{"compound": "the gas-phase dissociative ionization e⁻ + TiH(iPr)3 → Ti(iPr)3 + H⁺ + 2 e⁻", "method": "B2GP-PLYP-D3(BJ)//ωB97X-D3(BJ)", "remark": "not checked against measurements", "thermochemical threshold at 0 K [eV]": 16.54}
{"compound": "the gas-phase dissociative electron attachment e⁻ + Sn(dmae)2 → Sn(dmae) + dmae⁻", "system": "dmae: 2-dimethylaminoethoxo", "method": "r²SCAN-D4//ωB97X-D3(BJ)", "remark": "not checked against measurements", "thermochemical threshold at 0 K [eV]": 2.17}